Computed values

HfZrTi2O8 (Cm, monoclinic), biaxially strained by -1.6% in the (001) plane
functional: SevenNet-l3i5 (machine-learned potential)
volume per atom: 13.1 Å³ per atom